{"formula": "Cs2Li3I5", "sg": "C2/m", "case": "(010) surface, 4.7 Å film", "xc": "DFT-LDA", "computed VBM–CBM gap [eV]": 4.39}
{"formula": "Cs2Tl3Br5", "sg": "C2/m", "case": "Zn substituting for Tl (6-fold site), 1 in 9", "xc": "PET-OMat-S (machine-learned potential)", "energy of substitution [eV]": 1.21}
{"formula": "silicon disulfide (SiS2)", "case": "(010) slab, ~12 Å thick, outermost S replaced by Te", "xc": "HSE06 hybrid DFT", "computed direct band gap [eV]": 2.705}
{"formula": "C1 Hf3 N2 Zr1", "sg": "R3m, No. 160", "case": "P_N (next to 6 Hf), 1 out of 8", "xc": "HSE06 hybrid DFT", "remark": "doubtful: it includes the strain energy of another functional's geometry", "energy of substitution [eV]": 2.24}
{"formula": "LaPt3Al2 intermetallic", "sg": "P6/mmm, No. 191", "case": "Pb_Al, 1 out of 12", "xc": "r2SCAN meta-GGA", "energy of substitution [eV]": 2.60}
{"formula": "VSnO4 (vanadium tin oxide)", "sg": "I41md, No. 109", "case": "(100)-oriented surface, 9.8 Å thick film", "xc": "HSE03", "WF [eV]": 5.60}
{"formula": "Rh8Pt3 intermetallic", "sg": "C2/m, No. 12", "case": "Au_Rh (site 1 of 4), 1 out of 24", "xc": "r2SCAN meta-GGA", "length of lattice vector a [Å]": 8.602, "b-axis lattice constant [Å]": 3.846, "cell length c [Å]": 9.820, "average distance from the impurity site to the 12 nearest atoms [Å]": 2.759, "relative change in volume per atom [%]": 0.791}
{"formula": "Ag2Cu7", "sg": "C2/m", "case": "(100) surface, 10.4 Å film", "xc": "GGA-PBEsol", "electronic density of states near the Fermi level (within about 0.2 eV) [states/eV per atom]": 0.297}
{"formula": "Pt2 S1 Se7 Sn2", "sg": "Cm, No. 8", "case": "ultrathin sheet, 1 monolayer", "xc": "r2SCAN+rVV10", "remark": "doubtful", "ionization potential [eV]": 5.89}
{"formula": "Ir2Co3 intermetallic", "sg": "I4/mmm, No. 139", "case": "(110)-oriented surface, 7.5 Å thick film", "xc": "GGA-PBEsol", "electronic density of states near the Fermi level (within about 0.2 eV) [states/eV per atom]": 1.450, "spin polarisation near the Fermi level [%]": -22.55, "max. atomic spin moment m_s [μ_B]": 1.817}
{"formula": "Pd14ZnAs (palladium zinc arsenide)", "sg": "Amm2, No. 38", "case": "Ag_Pd (site 1 of 7), 1 out of 28", "xc": "r2SCAN+SOC", "remark": "doubtful: it includes the strain energy of another functional's geometry", "energy of substitution [eV]": -0.21}
{"formula": "YMnAlS4", "sg": "Imma", "case": "neutral Y vacancy, 28-atom cell", "xc": "GGA-PBEsol", "remark": "not the ground state", "average outward relaxation of the first-neighbor shell around the defect [Å]": -0.106, "maximum change in position of a host atom [Å]": 0.287}
{"formula": "orthorhombic dimolybdenum carbide", "xc": "GGA-PBEsol", "electronic density of states near the Fermi level (within about 0.4 eV) [states/eV per atom]": 0.560}
{"formula": "B1 Te4 Zr4", "sg": "C2/m, No. 12", "case": "Se_Te (4-fold site), 1 out of 12", "xc": "DFT-LDA", "remark": "doubtful: it includes the strain energy of another functional's geometry", "energy of substitution [eV]": -0.80}
{"formula": "NaO2Br", "sg": "P21/c", "case": "(010) surface, 5.7 Å film", "xc": "HSE06 hybrid DFT", "computed VBM–CBM gap [eV]": 3.72}
{"formula": "CdSnWO6 (cadmium tin tungsten oxide)", "sg": "P42nm, No. 102", "case": "neutral V_O (3-fold site), supercell size: 36 atoms, reference: pure elements", "xc": "DFT-LDA", "remark": "doubtful: it includes the strain energy of another functional's geometry", "ΔE_f [eV]": 3.70}
{"formula": "CaMg2S3 (calcium magnesium sulfide)", "sg": "Immm, No. 71", "xc": "r2SCAN meta-GGA", "directionally averaged hole effective mass (harmonic mean) [m₀]": 0.572}
{"formula": "dimanganese boride (Mn2B)", "sg": "I4/mcm, No. 140", "case": "(101)-oriented surface, 4.7 Å thick film", "xc": "r2SCAN meta-GGA", "remark": "doubtful: it includes the strain energy of another functional's geometry", "specific surface energy [J/m^2]": 1.94}
{"formula": "KMnVF6 (potassium manganese vanadium fluoride)", "sg": "P312, No. 149", "case": "(11-20)-oriented surface, 8.2 Å thick film", "xc": "HSE06 hybrid DFT", "electron affinity [eV]": 3.37}
{"formula": "As1 C2 Mo6 P1", "sg": "Amm2, No. 38", "xc": "GGA-PBEsol", "formation enthalpy [eV per atom]": -0.24}
{"formula": "In5Al3Sb8 (indium aluminum antimonide)", "sg": "Pm, No. 6", "xc": "HSE06 hybrid DFT", "computed max. energy gap near E_F [eV]": 0.884, "computed energy separation between the highest filled and lowest empty states [eV]": 0.884}
{"formula": "CuHgF5 (copper mercury fluoride)", "sg": "C2/m, No. 12", "case": "Ag_Hg, 1 out of 4", "xc": "r2SCAN+D3(BJ)-ATM", "energy of substitution [eV]": 0.81}
{"formula": "MnRuNiGa", "sg": "F-43m", "case": "(110) surface, 6.2 Å film", "xc": "r2SCAN meta-GGA", "magnetization M [μ_B/atom]": 1.09}
{"formula": "Mn2FeAl3", "sg": "P4/mmm", "case": "(110) surface, 4.0 Å film", "xc": "HSE06 hybrid DFT", "computed VBM–CBM gap [eV]": 0.00}
{"formula": "Pb4 Se2 Sn1 Te3", "sg": "I4mm, No. 107", "xc": "GGA-PBEsol", "remark": "without LO-TO splitting", "maximum zone-center phonon frequency (no LO-TO splitting) [cm^-1]": 130}
{"formula": "SrCuO2 (strontium copper oxide)", "sg": "Cmcm, No. 63", "case": "Mo_Cu, 1 out of 8", "xc": "GGA-PBEsol", "remark": "doubtful", "energy of substitution [eV]": -0.39}
{"formula": "spinel mercury chromite", "case": "In_Hg, 1 out of 4", "xc": "r2SCAN meta-GGA", "length of lattice vector a [Å]": 8.706, "average distance from the impurity site to the 4 nearest atoms [Å]": 2.093, "relative change in volume per atom [%]": -0.123}
{"formula": "ZrTa3Ga2", "sg": "Fmm2", "xc": "HISS", "computed VBM–CBM gap [eV]": 0.00}
{"formula": "Ti5NbRu6", "sg": "Immm", "case": "(001) surface, 19.5 Å film", "xc": "r2SCAN meta-GGA", "avg. NN distance r_NN [Å]": 2.616, "slab thickness between the outermost nuclei [Å]": 17.63, "min. internuclear distance [Å]": 2.502}
{"formula": "CaMgAu2 intermetallic", "sg": "P4/mmm, No. 123", "case": "(110)-oriented surface, 9.7 Å thick film", "xc": "HSE06 hybrid DFT", "remark": "doubtful: it includes the strain energy of another functional's geometry", "specific surface energy [J/m^2]": 0.65}
{"formula": "MgCuSnS4 (magnesium copper tin sulfide)", "sg": "Imma, No. 74", "case": "Sb_Mg, 1 out of 4", "xc": "HSE06 hybrid DFT", "electronic density of states near the Fermi level (within about 0.4 eV) [states/eV per atom]": 0.336}
{"formula": "Cs2PdHgCl6 (cesium palladium mercury chloride)", "sg": "I4/mmm, No. 139", "case": "(100)-oriented surface, 3.7 Å thick film", "xc": "HSE03", "computed VBM–CBM gap [eV]": 2.85}